Within r2SCAN meta-GGA, monoclinic Ta5Mo3 (space group #12) is found to have a color coordinate L* of 79, a CIELAB a* (+ red, − green) of 1, a b* value of 1 and a C* value in CIELAB color space of 2.
hexagonal CaLaNi4Ge2 (space group #187) was studied in r2SCAN meta-GGA, where its color coordinate L* equals 74, its CIELAB a* (+ red, − green) equals 0.00, its b* value equals 4 and its C* value in CIELAB color space equals 4.